Simulation summary

According to r2SCAN+rVV10, the etch step (*Ge)3GeBr + NH3(g) → (*Ge)3Ge(NH2) + HBr(g) (NH3 replacing Br) on Ge(111) with every top Ge atom bearing a single Br (cell area 1.25 nm²) (remark: other bonds change too) has a length of the Ge–N bond formed in the reaction, in the product geometry of 1.83 Å.